Computed values

Crystal & Case & Method & Calculated electronic bandgap at the Gamma point (periodic sheet, 80 atoms) [eV] \\
\hline
one Ne atom on free-standing monolayer 1H-MoS2 with one Mo vacancy & translocation transition state & HSE06-D3(BJ) on r2SCAN+rVV10 geometries & 0.85 \\